Au5Rb7O2 (space group Immm, orthorhombic) | r2SCAN meta-GGA | mean Bader basin volume (Rb): 27.6 Å³ | mean Bader basin volume (Au): 42.5 Å³ | mean Bader basin volume (O): 16.5 Å³
Co12CaO19 (space group P6_3/mmc, hexagonal) | r2SCAN+U | mean Bader basin volume (Ca): 11.9 Å³ | mean Bader basin volume (Co): 7.7 Å³ | mean Bader basin volume (O): 10.1 Å³
Sr8Mn2FeN8 (space group C2/m) | r2SCAN meta-GGA | mean Bader basin volume (Sr): 19.0 Å³ | mean Bader basin volume (Mn): 14.9 Å³ | mean Bader basin volume (Fe): 29.9 Å³ | mean Bader basin volume (N): 18.5 Å³
Ta2SnBa3O9 (space group P-3m1, trigonal) | r2SCAN meta-GGA | mean Bader basin volume (Ba): 23.4 Å³ | mean Bader basin volume (Sn): 17.3 Å³ | mean Bader basin volume (Ta): 9.1 Å³ | mean Bader basin volume (O): 14.0 Å³
C10H8N2O7P2Sn3 (space group P-1, triclinic) | r2SCAN+rVV10 | mean Bader basin volume (N): 14.1 Å³ | mean Bader basin volume (H): 6.8 Å³ | mean Bader basin volume (Sn): 25.4 Å³ | mean Bader basin volume (C): 10.9 Å³ | mean Bader basin volume (P): 3.3 Å³ | mean Bader basin volume (O): 16.2 Å³
SnInTl2Br5 (space group Cmc2_1, orthorhombic) | r2SCAN+rVV10 | mean Bader basin volume (Tl): 32.6 Å³ | mean Bader basin volume (In): 33.3 Å³ | mean Bader basin volume (Sn): 23.7 Å³ | mean Bader basin volume (Br): 37.8 Å³
TiSc4N4 (space group I4/m, tetragonal) | r2SCAN meta-GGA | mean Bader basin volume (Sc): 9.7 Å³ | mean Bader basin volume (Ti): 16.3 Å³ | mean Bader basin volume (N): 13.9 Å³
BiGdLi4O6 (space group C2, monoclinic) | r2SCAN meta-GGA | mean Bader basin volume (Li): 3.3 Å³ | mean Bader basin volume (Gd): 14.3 Å³ | mean Bader basin volume (Bi): 12.3 Å³ | mean Bader basin volume (O): 16.1 Å³
Co3MgO6 (space group C2, monoclinic) | r2SCAN+U | mean Bader basin volume (Mg): 4.9 Å³ | mean Bader basin volume (Co): 6.9 Å³ | mean Bader basin volume (O): 12.1 Å³
Ga2Cd2PdMgGd3 (space group Amm2, orthorhombic) | r2SCAN meta-GGA | mean Bader basin volume (Gd): 19.9 Å³ | mean Bader basin volume (Mg): 7.5 Å³ | mean Bader basin volume (Pd): 28.2 Å³ | mean Bader basin volume (Cd): 23.9 Å³ | mean Bader basin volume (Ga): 29.4 Å³
Co3PaB4O12 (space group C2, monoclinic) | r2SCAN+U | mean Bader basin volume (Co): 8.8 Å³ | mean Bader basin volume (Pa): 15.7 Å³ | mean Bader basin volume (B): 1.5 Å³ | mean Bader basin volume (O): 12.8 Å³
NiBaH6 (space group R-3m, rhombohedral) | r2SCAN meta-GGA | mean Bader basin volume (Ba): 26.0 Å³ | mean Bader basin volume (Ni): 11.7 Å³ | mean Bader basin volume (H): 8.3 Å³
NiAg2BaF6 (space group P2_1/c, monoclinic) | r2SCAN+U | mean Bader basin volume (Ag): 19.3 Å³ | mean Bader basin volume (Ba): 23.7 Å³ | mean Bader basin volume (Ni): 8.8 Å³ | mean Bader basin volume (F): 13.6 Å³
AlFe (space group Cm, monoclinic) | r2SCAN meta-GGA | mean Bader basin volume (Fe): 16.3 Å³ | mean Bader basin volume (Al): 9.6 Å³
Ti4C2AsTe (space group P-6m2) | r2SCAN meta-GGA | mean Bader basin volume (Ti): 9.3 Å³ | mean Bader basin volume (C): 14.4 Å³ | mean Bader basin volume (As): 21.8 Å³ | mean Bader basin volume (Te): 25.6 Å³
Cr2NiSe4 (space group C2/m, monoclinic) | r2SCAN meta-GGA | mean Bader basin volume (Ni): 11.3 Å³ | mean Bader basin volume (Cr): 10.5 Å³ | mean Bader basin volume (Se): 24.8 Å³